{"formula": "C on O's site near the interface of amorphous Al2O3 on bixbyite In2O3(001)", "case": "6.2 Å into the bixbyite In2O3 from interface 1", "xc": "TASK", "remark": "one site in one model; a metastable level in HSE06; includes a wider rearrangement of the stack; the same calculation in HSE06 missed its lab check", "+3/+2 ionization level above the VBM of bixbyite In2O3 [eV]": 1.61}